DFT results

- NiCrF5 [Immm]: r2SCAN+U density 3.90 g/cm^3
- WPb2O5 [C2/m, #12]: r²SCAN density 7.98 g/cm^3, E_coh per atom 5.35 eV per atom